Simulation summary

| formula | symmetry | system | method | surface energy per unit area [J m⁻²] | observed |
|---|---|---|---|---|---|
| (331)-oriented CaF2 surface | No. 225 | - | r2SCAN+rVV10 | 0.8 | CaF2 (Fm-3m): surface energy 0.45 J/m² (experimental) |
| (-111)-oriented RbSbBrF3 surface | No. 2 | - | r2SCAN+rVV10 | 0.3 | - |
| (110)-oriented Ba5Bi2O2 surface | No. 123 | - | r2SCAN | 0.5 | - |
| MgMnB2O5 | P-1 | (10-1) surface | r2SCAN+U | 0.7 | - |
| (10-14)-oriented BaGaGe surface | No. 194 | - | r2SCAN | 0.5 | - |
| (110)-oriented Ba2ZnSb2 surface | No. 72 | - | r2SCAN+rVV10 | 0.6 | - |
| Fe2Co3Ge | P-3m1 | (11-20) surface | r2SCAN | 2.2 | - |
| (110)-oriented gamma-Sr2GeSe4 surface | - | - | r2SCAN | 0.4 | - |